Computed values

zinc-blende GaAs, defect pair of an As-site vacancy and substitutional C on the As site (V_As–C_As), charge +2, atom: Ga with 1 C at 1.98 Å and 2 As at 2.46 Å, 2.0 Å from the defect; HSE06 ΔSCF on r²SCAN geometries (remark: such values missed their lab check, which had only other elements; one k-point can split like atoms by about 0.3 eV); Ga 2p core-level binding energy shift from the defect-free crystal: 0.91 eV